Within rev-vdW-DF2, an isolated sheet of Ge4Se3Te (P2_1/m) (thickness 1 layer) is found to have an electron affinity of 3.6 eV.

Within GGA-PBEsol, the (100) face of SrYSe2F (P4/nmm) (8.1 Å thick layer) is found to have an electron affinity of 3.8 eV.

The (11-20) face of SrNiTeO6 (P312) (5.0 Å thick layer) was studied in HISS, where its electron affinity equals 4.9 eV.

A (100) surface slab of SrZnAsF (thickness ≈ 8 Å, Sb substituted for the outermost As) was studied in HSEsol, where its electron affinity equals 2.5 eV.

The (110) face of In2AlAs3 (Cmc2_1) (4.1 Å thick layer) was studied in GGA-PBEsol, where its electron affinity equals 3.5 eV.

Within rVV10, a sheet of HfZrS2Se2 (C2/m) (5 layers) is found to have an electron affinity of 5.3 eV.

The (010) surface of MgSbSe2I (C2/m) (6.1 Å film) was studied in LDA, where its electron affinity equals 4.8 eV.

Within r²SCAN+D3(BJ)-ATM, an isolated sheet of InSbSe3 (P3m1) (3-layer slab) (remark: doubtful) is found to have an electron affinity of 4.3 eV.

The (001) face of calcium nitride fluoride (Ca2NF) (Fd-3m) (4.9 Å thick layer) was studied in r²SCAN, where its electron affinity equals 1.5 eV.

Within r²SCAN+D3(BJ), the (010) surface of Cs2CaClI3 (Immm) (12.1 Å film) is found to have an electron affinity of 1.3 eV.

Within r²SCAN, the (10-11) face of cesium nonachlorodibismuthate (Cs3Bi2Cl9) (P321) (10.8 Å thick layer) is found to have an electron affinity of 3.1 eV.

An isolated sheet of Pt2SSe3 was studied in HSE (remark: doubtful), where its electron affinity equals 4.4 eV.

The (010) face of Ba2CN2Br2 (C2/m) (11.5 Å thick layer) was studied in r²SCAN+SOC, where its electron affinity equals 1.2 eV.

The (100) face of cesium uranate (Cs2UO4) (I4/mmm) (10.9 Å thick layer) was studied in r²SCAN, where its electron affinity equals 2.3 eV.

Within GGA-PBEsol, the (010) surface of Ga2Al2PSb3 (Cm) (10.5 Å film) is found to have an electron affinity of 4.4 eV.

The (11-20) face of CsRbLa2O4 (P-6m2) (7.4 Å thick layer) was studied in r²SCAN, where its electron affinity equals 0.6 eV.